First-principles data

| compound | space group | system | method | wavenumber of the lowest-lying optical phonon at the Brillouin zone centre (negative if imaginary) [cm⁻¹] |
|---|---|---|---|---|
| GaBNP | P3m1 | under 5 GPa pressure | PBE | 156.7 |
| Al$_5$NP$_3$As | Cm | - | PET-OMat-S (machine-learned potential) | 84.84 |
| CaMgTi$_2$P$_4$ | P4/mmm | - | MACE-MPA-0 (machine-learned potential) | -131.5 |
| ZrPtSe$_4$ | P2/m | - | rVV10 | -106.3 |
| InGa$_3$TeSe$_3$ | P3m1 | under 3 GPa pressure | MACE-MPA-0+D3(BJ) (machine-learned potential) | 15.35 |
| K$_2$Hg$_3$Sn$_2$S$_8$ | C2 | - | PET-OMat-S (machine-learned potential) | 19.94 |
| MgHfO3 | I4/mcm | - | MACE-MPA-0 (machine-learned potential) | -282.2 |
| Pb$_2$SiC | Cm | - | LDA | 19.19 |